DFT results

- OsS2 (100) [Pnnm], 18.0 Å thick: PBEsol theoretical band gap 0.00 eV [experiment: bulk OsS2 (pyrite, Pa-3): optical gap 2.0 eV (polycrystal)]
- CeHfN2, (110) film, about 7 Å thick ({100} on the underlying cubic axes), with Lu for the outermost Ce: LDA (remark: doubtful) work function 2.71 eV
- Pb3Sn2Se4S [Cm]: r2SCAN mean distance from S to its 6 nearest neighbours 3.000 Å, mean distance from Se to its 6 nearest neighbours 3.069 Å
- IrRuO4 [Cmmm]: PBE volume 10.8 Å³ per atom
- B1 PbS, phosphorus atom occupying a sulfur lattice site (PS), 1 out of 16: PBE lattice constant a 5.993 Å, mean distance from the doped site to its 6 nearest neighbours 2.938 Å, change in volume per atom -0.749 %
- ordered Si0.5Ge0.5 (0001) [R-3m], H-terminated 12.9 Å slab: r2SCAN electron affinity 3.54 eV
- NaSbSeTe [R3m], (11-20) surface, 10.6 Å film: PBEsol electron affinity 3.81 eV
- LiNbO3 [C2/m]: PBE hole mass (harmonic mean over directions) 1.456 m_e
- rocksalt LiBr (001) [Fm-3m], 10.8 Å thick: LDA theoretical smallest direct gap 4.961 eV [experiment: bulk LiBr (NaCl structure, Fm-3m): band gap 7.95 eV]
- Suzuki-type Li6MgCl8, neutral chlorine vacancy (VCl) (5-fold site), 30-atom simulation cell, with respect to the elemental phases: PW91 defect formation energy 4.94 eV
- ordered YSc1.5Al0.5N3 [P3m1], neutral yttrium antisite on the scandium site (YSc) (site 3 of 3), 36-atom simulation cell, with respect to the elemental phases: LDA defect formation energy 0.66 eV
- ScNbO4 [Pmc2_1], zirconium atom occupying a niobium lattice site (ZrNb), 1 out of 4: PBE substitution energy 0.21 eV
- C14 TaCo2 (10-10), 8.3 Å thick: r2SCAN+rVV10 net moment 1.05 μB per atom
- MgCdSi2As4 [I-4]: PBEsol energy of formation -0.19 eV per atom
- ordered W0.5Mo0.5Si2 (010) [Cmmm], 7.8 Å thick: r2SCAN+rVV10 density of states within about 0.2 eV of the Fermi level 0.360 states/eV per atom
- EuGe2 [P6/mmm], (11-20) surface, 11.0 Å film: PBE (remark: doubtful) density of states within about 0.2 eV of the Fermi level 1.057 states/eV per atom, spin polarisation near the Fermi level 55.24 %
- MoP [P3m1], S substituting for P, 1 in 18: PBEsol substitution energy 0.42 eV
- MoCoSi [F-43m], (110) surface, 9.7 Å film: PBEsol mean distance to the nearest neighbour 2.315 Å, distance between the film's outermost nuclei 7.985 Å, shortest distance between two atoms 2.233 Å
- TaNbN [P4/nmm]: PBEsol (remark: without LO-TO splitting) top optical phonon 593 cm⁻¹
- ordered Ge0.25Si0.75 (001) [P2/m], H-terminated 6.8 Å slab: PBE ionization potential 4.64 eV
- In2PAs [P3m1]: r2SCAN+rVV10 theoretical band gap 0.57 eV
- ordered Al0.25In0.75N [P-43m]: PET-OMat-S (machine-learned potential) shear modulus (Hill average) 69.78 GPa, Young's modulus (Hill average) 178.5 GPa, elastic constant C11 191.5 GPa, elastic constant C12 106.3 GPa, elastic constant C44 97.15 GPa, Poisson's ratio (Hill average) 0.279
- Al2ZrO5 [Cmcm]: PBEsol hole mass (harmonic mean over directions) 1.134 m_e
- ScAlN2 [Pna21], (010) surface, 6.8 Å film: r2SCAN+rVV10 electron affinity 1.89 eV
- FeB-type TiSi [Pnma], (100) surface, 6.5 Å film: LDA (remark: doubtful: it includes the strain energy of another functional's geometry) surface energy 2.59 J/m²
- BaSrTiSnO6 [I-4], indium atom occupying a titanium lattice site (InTi), 1 out of 4: PBEsol lattice constant a 5.706 Å, lattice constant c 8.143 Å, mean distance from the doped site to its 6 nearest neighbours 2.111 Å, change in volume per atom 2.583 %
- LaI (11-20) [P6_3/mmc], 4.0 Å thick: PBE (remark: doubtful: the cell's symmetry or starting geometry may have kept it from a lower structure) work function 2.96 eV
- Sb2POCl (100) [P4/nmm], 5.8 Å thick: PBE+D3(BJ) (remark: doubtful: it includes the strain energy of another functional's geometry) surface energy 0.72 J/m²
- ZrTa2C3 [P-3m1]: r2SCAN density of states within about 0.4 eV of the Fermi level 0.281 states/eV per atom
- YAlO3 [R-3c], Cd substituting for Al, 25% Cd: PBEsol net spin moment of the cell 0.996 μB, largest spin moment on one atom 0.109 μB
- chalcopyrite ZnGeP2 [I-42d], (110) surface, 7.8 Å film: r2SCAN+D3(BJ) ionization potential 5.56 eV
- cubic perovskite BaSnO3: PBE+D3(BJ) (remark: doubtful: the smearing may have much effect on the result) bulk modulus 120 GPa [experiment: bulk modulus 146 GPa (cubic, ceramic)]